Calculated properties

At the r2SCAN+U level, MnTiO4 (P21/m) shows a shear elastic modulus of 68 GPa and an E-modulus of 175 GPa. According to r2SCAN+rVV10, CsBO2 (R-3c) has a shear elastic modulus of 9 GPa and an E-modulus of 23 GPa. According to DFT (r2SCAN), Ni2Si3P3 (No. 148) has a shear elastic modulus of 72 GPa and an E-modulus of 182 GPa. At the r2SCAN+U level, Mn6CuO13 (No. 2) shows a shear elastic modulus of 47 GPa and an E-modulus of 118 GPa. At the DFT-PBEsol level, CoLaGe (No. 129) shows a shear elastic modulus of 33 GPa and an E-modulus of 86 GPa. At the r2SCAN+rVV10 level, MgCaTeSe (No. 186) shows a shear elastic modulus of 32 GPa and an E-modulus of 79 GPa. According to DFT (r2SCAN), orthorhombic W3Sc2O12 has a shear elastic modulus of 25 GPa and an E-modulus of 61 GPa. According to DFT (r2SCAN), Pd3B (No. 62) has a shear elastic modulus of 56 GPa and an E-modulus of 153 GPa. According to r2SCAN+U+rVV10, cubic MoNa2O4 has a shear elastic modulus of 35 GPa and an E-modulus of 90 GPa. At the r2SCAN+U level, CrMnO4 (No. 63) shows a shear elastic modulus of 40 GPa and an E-modulus of 98 GPa. According to r2SCAN+rVV10, Bi6Zn2Te4Se2S5 (P3m1) has a shear elastic modulus of 19 GPa and an E-modulus of 48 GPa. At the r2SCAN+rVV10 level, Cd3Hg2CaF12 (No. 25) shows a shear elastic modulus of 32 GPa and an E-modulus of 87 GPa. At the r2SCAN+rVV10 level, NbPo2 (No. 12) shows a shear elastic modulus of 21 GPa and an E-modulus of 54 GPa. At the DFT (r2SCAN) level, Zn3SeS2 (Imm2) shows a shear elastic modulus of 34 GPa and an E-modulus of 88 GPa. According to DFT-PBEsol, YLuSeS (No. 160) has a shear elastic modulus of 57 GPa and an E-modulus of 142 GPa. At the r2SCAN+rVV10 level, La9C48O8 (No. 164) shows a shear elastic modulus of 88 GPa and an E-modulus of 221 GPa. According to DFT (r2SCAN), Ba3Sn2RuO9 (P4/mmm) has a shear elastic modulus of 100 GPa and an E-modulus of 249 GPa. At the r2SCAN+rVV10 level, KBC7 (P-6m2) shows a shear elastic modulus of 69 GPa and an E-modulus of 171 GPa. According to DFT (r2SCAN), AlIr3Fe4 (No. 71) has a shear elastic modulus of 109 GPa and an E-modulus of 281 GPa. According to DFT (r2SCAN), Sn5O6 (No. 2) has a shear elastic modulus of 22 GPa and an E-modulus of 53 GPa. According to DFT (r2SCAN), Ni2AsP (P21/c) has a shear elastic modulus of 66 GPa and an E-modulus of 171 GPa. According to DFT (r2SCAN), Sr3Ge2Sb4 (No. 14) has a shear elastic modulus of 24 GPa and an E-modulus of 58 GPa. At the DFT (r2SCAN) level, TcPbO3 (No. 15) shows a shear elastic modulus of 55 GPa and an E-modulus of 145 GPa. At the DFT (r2SCAN) level, Sc2SiSb (No. 63) shows a shear elastic modulus of 49 GPa and an E-modulus of 122 GPa.